First-principles data

| formula | case | theory | remark | result |
|---|---|---|---|---|
| the gas-phase reaction WOF4(py) → WOF4 + pyridine | py: pyridine | ωB97M(2)//PBE0-D3(BJ) | this method missed its lab check | DH_298 (bond dissociation enthalpy) 119.5 kJ mol⁻¹ |
| gas-phase reaction ScCp2Et → ScCp2 + Et | - | PBE0-D3(BJ) | not checked against measurements | DH_298 (bond dissociation enthalpy) 234.4 kJ mol⁻¹; ΔS_rxn at 298 K and 1 bar 207 J/(mol K) |
| gas-phase reaction Pd(Me-amd)2 → Pd(Me-amd) + Me-amd | Me-amd: N,N'-dimethylacetamidinato | ωB97M-V//PBE0-D3(BJ) | not checked against measurements; unsure, as CCSD(T) disagrees | DH_298 (bond dissociation enthalpy) 317.4 kJ mol⁻¹; Δ_rG (298 K, 1 bar) 251 kJ mol⁻¹; Δ_rG (500 K, 1 bar) 204 kJ mol⁻¹; Δ_rG (700 K, 1 bar) 156 kJ mol⁻¹ |
| gas-phase reaction AuMe(thf) → AuMe + THF | thf: tetrahydrofuran | CCSD(T)//PBE0-D3(BJ) | - | DH_298 (bond dissociation enthalpy) 86.2 kJ mol⁻¹ |
| the gas-phase reaction MgPhCl → MgCl + Ph | - | r2SCAN-D4//PBE0-D3(BJ) | not checked against measurements | DH_298 (bond dissociation enthalpy) 270.7 kJ mol⁻¹ |
| gas-phase reaction SnHMe3 → SnHMe2 + Me | - | CCSD(T)//PBE0-D3(BJ) | - | DH_298 (bond dissociation enthalpy) 292.9 kJ mol⁻¹ |
| gas-phase reaction MoF3(OH)2 → MoF2(OH)2 + F | - | r2SCAN-D4//PBE0-D3(BJ) | - | DH_298 (bond dissociation enthalpy) 457.1 kJ mol⁻¹ |
| gas-phase reaction V(iPr)Cl3 → VCl3 + iPr | - | ωB97M(2)//PBE0-D3(BJ) | - | DH_298 (bond dissociation enthalpy) 183.5 kJ mol⁻¹ |
| gas-phase reaction SeMeI → SeMe + I | - | ωB97M(2)//PBE0-D3(BJ) | spin-orbit coupling is treated only roughly | DH_298 (bond dissociation enthalpy) 173.5 kJ mol⁻¹ |
| the gas-phase reaction CI3 → CI2 + I | - | CCSD(T)//PBE0-D3(BJ) | - | DH_298 (bond dissociation enthalpy) 179.0 kJ mol⁻¹ |
| gas-phase reaction SnMe3(NHtBu) → SnMe3 + NHtBu | - | PBE0-D3(BJ) | not checked against measurements | DH_298 (bond dissociation enthalpy) 284.8 kJ mol⁻¹; ΔS_rxn at 298 K and 1 bar 187 J/(mol K) |
| the gas-phase reaction Zn(CF3)2 → Zn(CF3) + CF3 | - | CCSD(T)//PBE0-D3(BJ) | the same calculation in ωB97M-V missed its lab check | DH_298 (bond dissociation enthalpy) 307.1 kJ mol⁻¹ |
| gas-phase reaction Ti(NMe2)3(OH) → Ti(NMe2)3 + OH | - | ωB97M(2)//PBE0-D3(BJ) | not checked against measurements | DH_298 (bond dissociation enthalpy) 492.6 kJ mol⁻¹ |
| gas-phase reaction ScCl3(AsH3) → ScCl3 + AsH3 | - | ωB97M-V//PBE0-D3(BJ) | not checked against measurements | DH_298 (bond dissociation enthalpy) 73.6 kJ mol⁻¹; Δ_rG (298 K, 1 bar) 33 kJ mol⁻¹; Δ_rG (500 K, 1 bar) 4 kJ mol⁻¹; Δ_rG (700 K, 1 bar) -25 kJ mol⁻¹ |
| gas-phase reaction IrCp(CO)(PMe3) → IrCp(PMe3) + CO | - | ωB97M(2)//PBE0-D3(BJ) | not checked against measurements | DH_298 (bond dissociation enthalpy) 315.4 kJ mol⁻¹ |
| the gas-phase reaction AuMe(py) → AuMe + pyridine | py: pyridine | ωB97M(2)//PBE0-D3(BJ) | this method missed its lab check | DH_298 (bond dissociation enthalpy) 141.5 kJ mol⁻¹ |
| the gas-phase reaction BMe2(hmds) → BMe2 + hmds | hmds: bis(trimethylsilyl)amido | PBE0-D3(BJ) | not checked against measurements | DH_298 (bond dissociation enthalpy) 516.1 kJ mol⁻¹; ΔS_rxn at 298 K and 1 bar 235 J/(mol K) |
| gas-phase reaction ZnH(NEtMe) → ZnH + NEtMe | - | r2SCAN-D4//PBE0-D3(BJ) | not checked against measurements | DH_298 (bond dissociation enthalpy) 276.1 kJ mol⁻¹ |
| gas-phase reaction InCl2(OMe) → InCl(OMe) + Cl | - | ωB97M-V//PBE0-D3(BJ) | not checked against measurements | DH_298 (bond dissociation enthalpy) 365.6 kJ mol⁻¹; Δ_rG (298 K, 1 bar) 327 kJ mol⁻¹; Δ_rG (500 K, 1 bar) 300 kJ mol⁻¹; Δ_rG (700 K, 1 bar) 272 kJ mol⁻¹ |
| gas-phase reaction HfCpCl3 → HfCl3 + Cp | - | r2SCAN-D4//PBE0-D3(BJ) | not checked against measurements | DH_298 (bond dissociation enthalpy) 411.5 kJ mol⁻¹ |
| gas-phase reaction Hf(SiH3)4 → Hf(SiH3)3 + SiH3 | - | ωB97M-V//PBE0-D3(BJ) | not checked against measurements | DH_298 (bond dissociation enthalpy) 248.0 kJ mol⁻¹; Δ_rG (298 K, 1 bar) 203 kJ mol⁻¹; Δ_rG (500 K, 1 bar) 170 kJ mol⁻¹; Δ_rG (700 K, 1 bar) 138 kJ mol⁻¹ |
| gas-phase reaction La(OtBu)3 → La(OtBu)2 + OtBu | - | PBE0-D3(BJ) | not checked against measurements | DH_298 (bond dissociation enthalpy) 436.0 kJ mol⁻¹; ΔS_rxn at 298 K and 1 bar 185 J/(mol K) |
| gas-phase reaction PtCl3 → PtCl2 + Cl | - | CCSD(T)//PBE0-D3(BJ) | not checked against measurements; spin-orbit coupling is treated only roughly; the program warned about an electronic state | DH_298 (bond dissociation enthalpy) 174.4 kJ mol⁻¹ |
| gas-phase reaction MoI2 → MoI + I | - | CCSD(T)//PBE0-D3(BJ) | - | DH_298 (bond dissociation enthalpy) 249.8 kJ mol⁻¹ |
| gas-phase reaction Rh(iPr-amd)(CO)2 → Rh(iPr-amd)(CO) + CO | iPr-amd: N,N'-diisopropylacetamidinato | ωB97M(2)//PBE0-D3(BJ) | not checked against measurements | DH_298 (bond dissociation enthalpy) 224.7 kJ mol⁻¹ |
| gas-phase reaction VPh4 → VPh3 + Ph | - | ωB97M-V//PBE0-D3(BJ) | not checked against measurements | DH_298 (bond dissociation enthalpy) 249.5 kJ mol⁻¹; Δ_rG (298 K, 1 bar) 192 kJ mol⁻¹; Δ_rG (500 K, 1 bar) 152 kJ mol⁻¹; Δ_rG (700 K, 1 bar) 112 kJ mol⁻¹ |
| gas-phase reaction TaF5(OH2) → TaF5 + H2O | - | ωB97M-V//PBE0-D3(BJ) | not checked against measurements | DH_298 (bond dissociation enthalpy) 89.1 kJ mol⁻¹; Δ_rG (298 K, 1 bar) 51 kJ mol⁻¹; Δ_rG (500 K, 1 bar) 25 kJ mol⁻¹; Δ_rG (700 K, 1 bar) 0.0 kJ mol⁻¹ |
| gas-phase reaction TiCl(OH)3 → Ti(OH)3 + Cl | - | ωB97M(2)//PBE0-D3(BJ) | - | DH_298 (bond dissociation enthalpy) 407.8 kJ mol⁻¹ |
| gas-phase reaction AuCl(C2H4) → AuCl + C2H4 | - | PBE0-D3(BJ) | this method missed its lab check | DH_298 (bond dissociation enthalpy) 204.2 kJ mol⁻¹; ΔS_rxn at 298 K and 1 bar 148 J/(mol K) |
| gas-phase reaction Ru(PF3)5 → Ru(PF3)4 + PF3 | - | CCSD(T)//PBE0-D3(BJ) | - | DH_298 (bond dissociation enthalpy) 179.6 kJ mol⁻¹ |
| gas-phase reaction InMe2(OPh) → InMe2 + OPh | - | PBE0-D3(BJ) | not checked against measurements | DH_298 (bond dissociation enthalpy) 270.9 kJ mol⁻¹; ΔS_rxn at 298 K and 1 bar 175 J/(mol K) |
| gas-phase reaction SbH2(iBu) → SbH2 + iBu | - | ωB97M(2)//PBE0-D3(BJ) | - | DH_298 (bond dissociation enthalpy) 235.1 kJ mol⁻¹ |